The band of the symmetric N-H stretch of hydrogen-bonded NH2 bonded to Hf and Si (one mode per cell) at the reacting site before the step N-HfCl3* + NH3 → N-HfCl2(NH2)* + HCl (earlier: HfCl4 binds at N-H and loses Cl as HCl) on β-Si$_{3}$N$_{4}$(0001) surface terminated with 6.0 NH$_{2}$ and 6.0 NH per nm² (1.5 nm² cell) was studied in DFT-PBEsol, where its ⟨d⟩ of the stretching bonds equals 1.033 angstrom.
Within r2SCAN+rVV10, the band of the O-H stretch of weakly hydrogen-bonded OH bonded to Si (the higher in wavenumber of 2 such; one mode per cell) at the reacting site before the step O-H* + O-MoCl4* → (O)2MoCl3* + HCl (earlier: MoCl5 binds at O-H and loses Cl as HCl) on amorphous SiO2 with 4.1 OH per nm² (1.5 nm² cell) (remark: one small patch, and a learned potential made the glass) is found to have a ⟨d⟩ of the stretching bonds of 0.964 angstrom, a k$_{∥}$ (Cartesian, interatomic, along the bond) of 47.9 eV/Å² and a hydrogen-bonded H···Cl separation of 2.46 angstrom.
Within r2SCAN+rVV10, the band of the symmetric C-H stretch of CH3 bonded to Si (one mode per cell) at the reacting site after the step SiH3CH3(g) → SiH2CH3* + H* (at the two atoms of one dimer (bare Si and bare Si)) on clean, 2×1-reconstructed (001) face of silicon (2.4 nm² cell) (remark: the product may have lower forms) is found to have a ⟨d⟩ of the stretching bonds of 1.093 angstrom and a k$_{∥}$ (Cartesian, interatomic, along the bond) of 30.4 eV/Å².